{"formula": "CH3I on Si/Ti-terminated Ti5Si3(0001)", "xc": "optB88-vdW//rev-vdW-DF2", "remark": "the same calculation in rev-vdW-DF2 missed its lab check; the program warned about an electronic state; some starts fell apart, so it may be short-lived", "binding energy to the surface (negative if bound) [eV]": -1.22, "formation energy E_f with respect to gaseous CH4, HI and H2 [eV]": -0.59}
{"formula": "NH3(ads) on CH2CHCH2-precovered Mo(110) with a CH2CHCH2 areal density of 2.7 × 10^14 cm⁻²", "case": "1.12 nm² cell", "xc": "r2SCAN+rVV10//rev-vdW-DF2", "remark": "the same calculation in rev-vdW-DF2 missed its lab check on clean surfaces", "binding energy to the surface (negative if bound) [eV]": -0.93, "ΔΔE_ads vs. clean surface (positive = weaker binding) [eV]": 0.28}